compound; symmetry; functional; result; experiment
Lu₂SiO₅ (lutetium orthosilicate); No. 15; WC; calculated band gap 4.59 eV; Lu2SiO5 (monoclinic C2/c): optical gap = 6.22 eV (single crystal, 298 K, Ce-doped, (001) plate, linear extrapolation of absorption edge, optical transmission)
PbNa₂Se₂O₈; No. 166; HSE06 hybrid DFT; calculated smallest valence-to-conduction band gap at the same k-point 5.701 eV; -